MoRh2 (Cmcm), neutral O interstitial, 36-atom cell, Rh-rich by HSE06 (remark: doubtful: it includes the strain energy of another functional's geometry) -> ΔEf 0.36 eV
Sc-Zr-Cu compound Sc4ZrCu5 (P4/mmm), neutral Sc on the Zr site (Sc_Zr), 40 atoms per supercell by r2SCAN -> DOS near EF (about ±0.4 eV) 0.791 states/eV per atom